layer of N,N'-dimethylacetamidinate adsorbed on Rh(111), 1.01 nm² cell, Me-amd: N,N'-dimethylacetamidinate; r2SCAN+rVV10//rev-vdW-DF2 (remark: not checked against measurements; the surface itself rearranges; at best metastable in rev-vdW-DF2; a forced packing, past saturation; the slab's lower magnetic state isn't used); E_f/adsorbate (mean) at 5.0 per nm², gas references CH4, NH3 and H2: 5.28 eV
O adatom layer on NiAl(110) terminated by both Al and Ni atoms, A = 0.94 nm²; rev-vdW-DF2 (remark: not checked against measurements; lies above a mixture of thinner and denser layers in rev-vdW-DF2); ΔE_f per adsorbate at 6.4 nm^-2 vs. O2(g), mean: -3.51 eV
adlayer of dmap on Ni/Si-terminated NiSi(111), 1.54 nm² cell, dmap: 1-dimethylamino-2-propoxide; RPBE//rev-vdW-DF2 (remark: not checked against measurements; lies above a mixture of thinner and denser layers in rev-vdW-DF2); mean formation energy per adsorbate at 3.2 per nm², referenced to CH4(g), H2O(g), NH3(g) and H2(g): 5.66 eV
SiH3/Mo(321), A = 1.11 nm²; rev-vdW-DF2 (remark: at best metastable in rev-vdW-DF2); ΔE_f per adsorbate at 3.6 nm^-2 vs. SiH4(g) and H2(g), mean: -2.30 eV; ΔE_f per adsorbate at 4.5 nm^-2 vs. SiH4(g) and H2(g), mean: -2.25 eV; ΔE_f per adsorbate at 5.4 nm^-2 vs. SiH4(g) and H2(g), mean: -2.19 eV; ΔE_f per adsorbate at 6.3 nm^-2 vs. SiH4(g) and H2(g), mean: -2.08 eV
Cp-covered Al3Ti(110) surface terminated by Al, A = 1.87 nm²; RPBE//rev-vdW-DF2 (remark: not checked against measurements); ΔE_f per adsorbate at 0.5 nm^-2 vs. CH4(g) and H2(g), mean: 6.44 eV; ΔE_f per adsorbate at 1.1 nm^-2 vs. CH4(g) and H2(g), mean: 6.45 eV; ΔE_f per adsorbate at 1.6 nm^-2 vs. CH4(g) and H2(g), mean: 6.48 eV; ΔE_f per adsorbate at 2.1 nm^-2 vs. CH4(g) and H2(g), mean: 6.50 eV; ΔE_f per adsorbate at 2.7 nm^-2 vs. CH4(g) and H2(g), mean: 6.70 eV; ΔE_f per adsorbate at 3.2 nm^-2 vs. CH4(g) and H2(g), mean: 6.81 eV
NH2/ZrSi2(021) adlayer (Si-terminated substrate, axes c < a < b), A = 0.92 nm²; rev-vdW-DF2 (remark: not checked against measurements; the surface itself rearranges); ΔE_f per adsorbate at 8.7 nm^-2 vs. NH3(g) and H2(g), mean: -0.73 eV; ΔE_f per adsorbate at 10.9 nm^-2 vs. NH3(g) and H2(g), mean: -0.58 eV; ΔE_f per adsorbate at 13.1 nm^-2 vs. NH3(g) and H2(g), mean: -0.49 eV; ΔE_f per adsorbate at 14.2 nm^-2 vs. NH3(g) and H2(g), mean: -0.45 eV
an adlayer of SiH3 on Sc/Si-terminated ScSi(010) (axes c < a < b), 1.16 nm² cell; RPBE//rev-vdW-DF2 (remark: not checked against measurements); ΔE_f per adsorbate at 0.9 nm^-2 vs. SiH4(g) and H2(g), mean: -0.64 eV; ΔE_f per adsorbate at 1.7 nm^-2 vs. SiH4(g) and H2(g), mean: -0.47 eV; ΔE_f per adsorbate at 2.6 nm^-2 vs. SiH4(g) and H2(g), mean: -0.43 eV; ΔE_f per adsorbate at 3.4 nm^-2 vs. SiH4(g) and H2(g), mean: -0.45 eV; ΔE_f per adsorbate at 4.3 nm^-2 vs. SiH4(g) and H2(g), mean: -0.38 eV; ΔE_f per adsorbate at 5.2 nm^-2 vs. SiH4(g) and H2(g), mean: -0.29 eV
an adlayer of CHC on Si-terminated NiSi2(111), 1.15 nm² cell; r2SCAN+rVV10//rev-vdW-DF2 (remark: not checked against measurements); ΔE_f per adsorbate at 0.9 nm^-2 vs. CH4(g) and H2(g), mean: 4.08 eV
an adlayer of (CH3)3CN on Mo/Si-terminated tetragonal MoSi2(110), 1.61 nm² cell; optB88-vdW//rev-vdW-DF2 (remark: not checked against measurements); E_f/adsorbate (mean) at 0.6 per nm², gas references CH4, NH3 and H2: 1.14 eV; E_f/adsorbate (mean) at 1.2 per nm², gas references CH4, NH3 and H2: 1.17 eV; E_f/adsorbate (mean) at 1.9 per nm², gas references CH4, NH3 and H2: 1.20 eV; E_f/adsorbate (mean) at 2.5 per nm², gas references CH4, NH3 and H2: 1.38 eV; E_f/adsorbate (mean) at 3.1 per nm², gas references CH4, NH3 and H2: 1.60 eV
adlayer of tmm on Al/Ru-terminated RuAl(110), 1.01 nm² cell, tmm: trimethylenemethane; rev-vdW-DF2 (remark: not checked against measurements); ΔE_f per adsorbate at 1.0 nm^-2 vs. CH4(g) and H2(g), mean: 2.73 eV; ΔE_f per adsorbate at 2.0 nm^-2 vs. CH4(g) and H2(g), mean: 2.80 eV; ΔE_f per adsorbate at 3.0 nm^-2 vs. CH4(g) and H2(g), mean: 2.95 eV; ΔE_f per adsorbate at 3.9 nm^-2 vs. CH4(g) and H2(g), mean: 3.32 eV
layer of N,N'-dimethylacetamidinate adsorbed on Ni(111), 1.32 nm² cell, Me-amd: N,N'-dimethylacetamidinate; rev-vdW-DF2 (remark: not checked against measurements); E_f/adsorbate (mean) at 0.8 per nm², gas references CH4, NH3 and H2: 3.12 eV; E_f/adsorbate (mean) at 1.5 per nm², gas references CH4, NH3 and H2: 3.19 eV; E_f/adsorbate (mean) at 2.3 per nm², gas references CH4, NH3 and H2: 3.25 eV; E_f/adsorbate (mean) at 3.0 per nm², gas references CH4, NH3 and H2: 3.28 eV; E_f/adsorbate (mean) at 3.8 per nm², gas references CH4, NH3 and H2: 3.58 eV
an adlayer of Me-amd on Al/Co-terminated CoAl(110), 1.6 nm² cell, Me-amd: N,N'-dimethylacetamidinate; r2SCAN+rVV10//rev-vdW-DF2 (remark: not checked against measurements; the slab's lower magnetic state isn't used); E_f/adsorbate (mean) at 0.6 per nm², gas references CH4, NH3 and H2: 3.16 eV; E_f/adsorbate (mean) at 1.9 per nm², gas references CH4, NH3 and H2: 3.23 eV; E_f/adsorbate (mean) at 2.5 per nm², gas references CH4, NH3 and H2: 3.30 eV; E_f/adsorbate (mean) at 3.1 per nm², gas references CH4, NH3 and H2: 3.43 eV; E_f/adsorbate (mean) at 3.8 per nm², gas references CH4, NH3 and H2: 3.76 eV